At the DFT-LDA level, Ir1 Mn3 [Pm3̄m, cubic] shows a density of states within about 0.2 eV of the Fermi level of 1.478 states/eV per atom and a largest spin moment on one atom of 0.000 μB. When Ir1 Mn3 (phase not stated) is measured, the ordered moment is 2.6 μB (for Mn).

At the r2SCAN meta-GGA level, the (100) surface of Fe5 Sn1 [C2/m, monoclinic] (14.3 Å thick) shows a density of states within about 0.2 eV of the Fermi level of 0.528 states/eV per atom, a spin polarisation near the Fermi level of -35.13 % and a largest spin moment on one atom of 2.954 μB.

According to DFT-LDA, the (001) surface of O2 Ti5 [C2/c, monoclinic] (13.4 Å thick) has a density of states within about 0.2 eV of the Fermi level of 0.783 states/eV per atom.

According to r2SCAN meta-GGA, the (001) surface of Al1 Fe2 Pd8 [C2/m, monoclinic] (11.6 Å thick) has a density of states within about 0.2 eV of the Fermi level of 0.596 states/eV per atom, a spin polarisation near the Fermi level of -43.57 % and a largest spin moment on one atom of 3.575 μB.

At the HSE06 hybrid DFT level, Cu1 Ge1 Ti1 [P6₃mc, hexagonal] shows a density of states within about 0.2 eV of the Fermi level of 0.297 states/eV per atom.

According to DFT (PBEsol), Al1 Co1 Ru1 [Cmcm, orthorhombic] has a density of states within about 0.2 eV of the Fermi level of 0.946 states/eV per atom, a spin polarisation near the Fermi level of -16.42 % and a largest spin moment on one atom of 1.528 μB.

At the r²SCAN+SOC level, the (101̄0) surface of Pd2 Sn3 Y3 [P6̄2m, hexagonal] (13.1 Å thick) (remark: doubtful) shows a density of states within about 0.2 eV of the Fermi level of 0.584 states/eV per atom.

According to DFT (PBEsol), the (100) surface of As2 Cu1 Y1 [I4/mmm, tetragonal] (3.9 Å thick) has a density of states within about 0.2 eV of the Fermi level of 0.360 states/eV per atom.

At the r2SCAN meta-GGA level, the (112̄0) surface of Bi1 C2 Ge1 Ti4 [P6̄m2, hexagonal] (6.3 Å thick) shows a density of states within about 0.2 eV of the Fermi level of 0.642 states/eV per atom.

According to optB86b-vdW, the (110) surface of Ag1 Cu1 Sn1 [F4̄3m, cubic] (8.6 Å thick) (remark: doubtful) has a density of states within about 0.2 eV of the Fermi level of 0.323 states/eV per atom.

At the r2SCAN meta-GGA level, the (110) surface of Co1 Y2 Zn1 [P4/mmm, tetragonal] (9.6 Å thick) shows a density of states within about 0.2 eV of the Fermi level of 0.808 states/eV per atom, a spin polarisation near the Fermi level of -18.46 % and a largest spin moment on one atom of 1.453 μB.

According to DFT (PBEsol), the (100) surface of Cu2 Pr1 Si2 [I4/mmm, tetragonal] (4.0 Å thick) has a density of states within about 0.2 eV of the Fermi level of 2.036 states/eV per atom, a spin polarisation near the Fermi level of 81.34 % and a largest spin moment on one atom of 2.082 μB.

At the r²SCAN+D3(BJ) level, InSb2Se [R3m] shows a density of states within about 0.2 eV of the Fermi level of 0.380 states/eV per atom and a mean Fermi velocity of 5.993 10⁵ m/s.

At the DFT (PBEsol) level, Mo3 Ta2 Ti1 [P4/mmm, tetragonal] shows a density of states within about 0.2 eV of the Fermi level of 1.089 states/eV per atom, a shear modulus (Hill average) of 57.93 GPa, a Young's modulus (Hill average) of 159.9 GPa, an elastic constant C11 of 338.3 GPa, an elastic constant C12 of 155.9 GPa and an elastic constant C13 of 171.6 GPa.

At the BLYP level, the (110) surface of C5 Ta2 Zr4 [C2/m, monoclinic] (9.3 Å thick) shows a density of states within about 0.2 eV of the Fermi level of 0.542 states/eV per atom.

According to DFT (PBEsol), Sc5Cu4Al [P4/mmm] has a density of states within about 0.2 eV of the Fermi level of 0.678 states/eV per atom, a shear modulus (Hill average) of 46.51 GPa, a Young's modulus (Hill average) of 119.8 GPa, an elastic constant C11 of 139.8 GPa, an elastic constant C12 of 69.32 GPa and an elastic constant C13 of 74.02 GPa.

According to r2SCAN meta-GGA, Ag1 Pd2 Sn1 [Fm3̄m, cubic] has a density of states within about 0.2 eV of the Fermi level of 0.368 states/eV per atom and a mean Fermi velocity of 9.767 10⁵ m/s.

At the DFT (PBEsol) level, a thin (0001)-oriented layer of Al1 Cu1 Mg2 (about 13 Å thick, orientation given in the ordered crystal's axes, with zinc in place of the outermost magnesium) shows a density of states within about 0.2 eV of the Fermi level of 0.309 states/eV per atom.

According to r2SCAN meta-GGA, the (100) surface of Cu1 Sb1 Ti1 [I4/mmm, tetragonal] (11.6 Å thick) has a density of states within about 0.2 eV of the Fermi level of 0.558 states/eV per atom.

According to MVS, Au2 Mg3 Zn1 [P4/mmm, tetragonal] has a density of states within about 0.2 eV of the Fermi level of 0.266 states/eV per atom.

According to r2SCAN meta-GGA, the (110) surface of Cu1 Ni4 Pt5 [P4/mmm, tetragonal] (3.8 Å thick) has a density of states within about 0.2 eV of the Fermi level of 0.939 states/eV per atom, a spin polarisation near the Fermi level of -59.63 % and a largest spin moment on one atom of 1.116 μB.

At the DFT (PBEsol) level, the (101) surface of Ag4 La5 Y1 [P4/mmm, tetragonal] (11.0 Å thick) shows a density of states within about 0.2 eV of the Fermi level of 1.333 states/eV per atom.

According to HSE06 hybrid DFT, the (110) surface of Au1 Pd1 Sc1 Zn1 [F4̄3m, cubic] (6.8 Å thick) (remark: doubtful: the k-mesh, or the interpolation on it, may be too coarse) has a density of states within about 0.2 eV of the Fermi level of 0.498 states/eV per atom.

At the r2SCAN meta-GGA level, a thin (101)-oriented layer of Ag1 Sr2 (thickness ~10 Å, La replacing the outermost Sr atoms) shows a density of states within about 0.2 eV of the Fermi level of 1.159 states/eV per atom.